Simulation summary

| Formula | Symmetry | Functional | Formation energy per atom [eV per atom] |
|---|---|---|---|
| ZrTaN3 | Pnma | r²SCAN | -1.4 |
| NaLiBa2F6 | P-3m1 | r²SCAN | -3.7 |
| ThMn12-type YFe12 | I4/mmm | GGA-PBE | 0.0 |
| CuAuI2 | P21/m | r2SCAN+rVV10 | 0.0 |